Computed values

Calculations on Ti2MoAlC2 (P3m1) with r²SCAN+rVV10 yield a density of states N(E) averaged over approximately EF ± 0.4 eV of 0.360 states/eV per atom.
Calculations on Zr6InGa2N3 (C2/m) with DFT-HSE06 yield a calculated energy band gap of 0.00 eV.
With MACE-MPA-0 (machine-learned potential), we obtain for Mo2Co3Cu (P-6m2) a C44 of 53.89 GPa, an isotropic Poisson ratio (VRH) of 0.391, a speed of sound (longitudinal, polycrystalline) of 5.237 km s⁻¹, a transverse elastic wave velocity in the polycrystal of 2.220 km s⁻¹ and a θD^el of 320.1 K.
Calculations on MgZrCuAg (F-43m) with PET-OMAD-S (machine-learned potential) yield a speed of sound (longitudinal, polycrystalline) of 4.609 km s⁻¹, a transverse elastic wave velocity in the polycrystal of 2.286 km s⁻¹ and a θD^el of 296.0 K.